{"compound": "unsupported (011) thin film of polar orthorhombic HfO2 (space group Pmn21) with a thickness of 5 metal-atom layers", "system": "indexed on a 3.4 × 5.1 × 3.8 Å cell, in-plane lattice relaxed, with areas as cut, bare, faces named by its polarization as cut", "method": "LDA on r2SCAN+rVV10 geometries", "remark": "not checked against measurements; the film left that phase as it relaxed, and what it became depends on the search", "slab energy in excess of the bulk crystal divided by the total area of both surfaces [J m-2]": 0.947, "excess energy over the monoclinic bulk crystal (space group P21/c) [meV per cation]": 357.7, "E_vac(P+ face) − E_vac(P− face) [eV]": 0.00}